Simulation summary

bare m-HfO2(001) surface, Cl atom (bonded to Mo) of intact adsorbed MoO2Cl2, 0.95 nm⁻² coverage; PBEsol ΔSCF on r2SCAN+rVV10 geometries (remark: not checked against measurements; the surface is metastable, as it has a lower form; partly dissociated, with a bond stretched by over 18%; at best metastable, as a reacted form is lower; a bond of the surface opens); Cl 2p3/2 BE shift (reference: Cl attached to Mo in MoO2Cl2 vapor): -2.65 eV
bare Mo(110), Cl atom (in Cl3Mo; bonded to Mo, and to 2 Mo of the surface) of the adsorbed product of the step MoCl4* → MoCl3* + Cl* (earlier: MoCl5 dissociates at its bond to Cl), coverage 0.89 per nm²; r2SCAN ΔSCF on r2SCAN+rVV10 geometries (remark: not checked against measurements; the product may have lower forms); chemical shift of the chlorine 2p3/2 binding energy relative to chlorine bonded to hydrogen in HCl vapour, corrected by adding the work function of the adsorbate-free surface: -3.59 eV; initial-state contribution to the Cl 2p3/2 core-level shift relative to Cl bonded to H in gas-phase HCl, with the work function of the adsorbate-free surface added: 0.69 eV; Cl 2p3/2 core-level shift minus its initial-state part, both relative to Cl bonded to H in gas-phase HCl and with the adsorbate-free surface work function added: -4.28 eV
Ru(0001) with a quarter monolayer of atomic oxygen adsorbed at hcp hollows in a (2×2) arrangement, Cl atom (bonded to Si) of intact adsorbed SiMe2Cl2, 0.99 nm⁻² coverage; r2SCAN ΔSCF on r2SCAN+rVV10 geometries (remark: not checked against measurements; at best metastable, as a reacted form is lower; the hole is probably overscreened in this small cell; a charge-transfer final state, so the main line may lie higher); core-level Cl 2p3/2 binding-energy shift (relative to Cl bonded to Si in gaseous SiMe2Cl2, after adding the adsorbate-free surface's work function): -0.42 eV; final-state (screening) part of the Cl 2p3/2 shift (relative to Cl bonded to Si in gaseous SiMe2Cl2, after adding the adsorbate-free surface's work function): -1.24 eV
β-Si3N4(0001) surface with 6.0 NH2 and 6.0 NH groups per nm², Cl atom (in C3H7Cl2Si; bonded to Si; one of 2 alike) of the adsorbed product of the step N-H* + Si(nPr)Cl3 → N-Si(nPr)Cl2* + HCl, 0.67 nm⁻² coverage; HSE06 ΔSCF on r2SCAN+rVV10 geometries (remark: not checked against measurements; the product may have lower forms); core-level Cl 2p3/2 binding-energy shift (relative to Cl bonded to Si in gaseous Si(nPr)Cl3): -2.18 eV
clean (111) surface of iridium, Cl atom (bonded to 3 Ir of the surface; one of 2 alike) of reacted Cl2 (split into 2 × Cl (on Ir)), 0.98 nm⁻² coverage; r2SCAN ΔSCF on r2SCAN+rVV10 geometries (remark: not checked against measurements; other products may be lower); Cl 2p3/2 binding energy shift relative to Cl bonded to Cl in gas-phase Cl2, after adding the work function of the adsorbate-free surface: -3.57 eV; initial-state contribution to the Cl 2p3/2 core-level shift relative to Cl bonded to Cl in gas-phase Cl2 (work function of the adsorbate-free surface added): 0.56 eV; final-state effect on the chlorine 2p3/2 core-level shift from chlorine bonded to another Cl atom in an isolated Cl2 molecule after vacuum-level alignment with the adsorbate-free surface's work function: -4.13 eV
clean (111) surface of rhodium, Cl atom (bonded to 3 Rh of the surface) of the adsorbed product of the step TiCl4 → TiCl3* + Cl*, 1.01 nm⁻² coverage; r2SCAN ΔSCF on r2SCAN+rVV10 geometries (remark: not checked against measurements; the product may have lower forms); chemical shift of the chlorine 2p3/2 binding energy relative to chlorine bonded to titanium in TiCl4 vapour, corrected by adding the work function of the adsorbate-free surface: -2.36 eV; initial-state contribution to the Cl 2p3/2 core-level shift relative to Cl bonded to Ti in gas-phase TiCl4, with the work function of the adsorbate-free surface added: 0.64 eV; Cl 2p3/2 core-level shift minus its initial-state part, both relative to Cl bonded to Ti in gas-phase TiCl4 and with the adsorbate-free surface work function added: -3.00 eV
Si(100)-(2×1), with one H on each dimer atom, Cl atom (in Cl3Hf; bonded to Hf; one of 3 alike) of the adsorbed product of the step Si-H* + HfCl4 → Si-HfCl3* + HCl, coverage 0.85 per nm²; PBEsol ΔSCF on r2SCAN+rVV10 geometries (remark: not checked against measurements; the product may have lower forms; less sure, as electrons probably drifted into a level that the hole pulls down); Cl 2p3/2 BE shift (reference: Cl attached to Hf in HfCl4 vapor): -1.74 eV
clean (111) surface of aluminum, Cl atom (bonded to Si, and to Al of the surface; one of 2 alike) of intact adsorbed SiH2Cl2, 0.91 nm⁻² coverage; RPBE ΔSCF on r2SCAN+rVV10 geometries (remark: not checked against measurements; partly dissociated, with a bond stretched by over 18%; at best metastable, as a reacted form is lower); chemical shift of the chlorine 2p3/2 binding energy relative to chlorine bonded to silicon in SiH2Cl2 vapour, corrected by adding the work function of the adsorbate-free surface: -3.57 eV
clean CoSi2(111) surface with Si–Co–Si trilayer termination, Cl atom (in ClHSi; bonded to Si) of reacted SiH2Cl2 (split into ClH2Si (on Co and Si) and Cl (on Co and Si)), 0.91 nm⁻² coverage; r2SCAN ΔSCF on r2SCAN+rVV10 geometries (remark: not checked against measurements; other products may be lower); chemical shift of the chlorine 2p3/2 binding energy relative to chlorine bonded to silicon in SiH2Cl2 vapour, corrected by adding the work function of the adsorbate-free surface: -2.04 eV; initial-state contribution to the Cl 2p3/2 core-level shift relative to Cl bonded to Si in gas-phase SiH2Cl2, with the work function of the adsorbate-free surface added: 0.36 eV; Cl 2p3/2 core-level shift minus its initial-state part, both relative to Cl bonded to Si in gas-phase SiH2Cl2 and with the adsorbate-free surface work function added: -2.40 eV
amorphous SiO2 with 4.1 Si-CH3 per nm², Cl atom (bonded to Zr; Cl-Zr 2.41 Å; one of 2 alike) of intact adsorbed ZrCl4, coverage 0.69 per nm²; r2SCAN ΔSCF on r2SCAN+rVV10 geometries (remark: not checked against measurements; one small patch, and a learned potential made the glass; at best metastable, as a reacted form is lower); Cl 2p3/2 BE shift (reference: Cl attached to Zr in ZrCl4 vapor): -2.81 eV; Cl 2p3/2 initial-state shift vs. Zr-bound Cl in ZrCl4(g): -2.02 eV; final-state relaxation contribution to the Cl 2p3/2 chemical shift from chlorine bonded to zirconium in the free ZrCl4 molecule: -0.79 eV
bare GaAs (110) substrate, Cl atom (in ClH2Si; bonded to Si) of reacted SiH2Cl2 (split into ClH2Si (on As) and Cl (on Ga)), 0.74 nm⁻² coverage; PBEsol ΔSCF on r2SCAN+rVV10 geometries (remark: not checked against measurements; other products may be lower); Cl 2p3/2 BE shift (reference: Cl attached to Si in SiH2Cl2 vapor): -1.68 eV
bare a-Al2O3, Cl atom (bonded to Hf, and to Al of the surface; one of 2 alike) of intact adsorbed HfCl4, 0.90 nm⁻² coverage; PBEsol ΔSCF on r2SCAN+rVV10 geometries (remark: not checked against measurements; one small patch, and a learned potential made the glass; at best metastable, as a reacted form is lower); Cl 2p3/2 BE shift (reference: Cl attached to Hf in HfCl4 vapor): -0.76 eV
bare a-InGaZnO4, Cl atom (in BCl2; bonded to B) of reacted BCl3 (split into BCl2 (on O and Zn) and Cl (on Ga)), 0.86 nm⁻² coverage; PBEsol ΔSCF on r2SCAN+rVV10 geometries (remark: not checked against measurements; one small patch, and a learned potential made the glass; other products may be lower); Cl 2p3/2 BE shift (reference: Cl attached to B in BCl3 vapor): -1.04 eV
bare RuAl (110) substrate, Cl atom (bonded to B) of intact adsorbed BCl3, 1.00 nm⁻² coverage; PBEsol ΔSCF on r2SCAN+rVV10 geometries (remark: not checked against measurements; at best metastable, as a reacted form is lower; a charge-transfer final state, so the main line may lie higher); chemical shift of the chlorine 2p3/2 binding energy relative to chlorine bonded to boron in BCl3 vapour, corrected by adding the work function of the adsorbate-free surface: -1.45 eV
bare Cu(111), Cl atom (bonded to Si) of intact adsorbed SiH3Cl, coverage 1.14 per nm²; RPBE ΔSCF on r2SCAN+rVV10 geometries (remark: not checked against measurements; at best metastable, as a reacted form is lower); chemical shift of the chlorine 2p3/2 binding energy relative to chlorine bonded to silicon in SiH3Cl vapour, corrected by adding the work function of the adsorbate-free surface: -2.47 eV
bare TiN (100) substrate, Cl atom (bonded to Si, and to Ti of the surface; one of 4 alike) of intact adsorbed SiCl4, 0.86 nm⁻² coverage; PBEsol ΔSCF on r2SCAN+rVV10 geometries (remark: not checked against measurements; at best metastable, as a reacted form is lower); chemical shift of the chlorine 2p3/2 binding energy relative to chlorine bonded to silicon in SiCl4 vapour, corrected by adding the work function of the adsorbate-free surface: -4.24 eV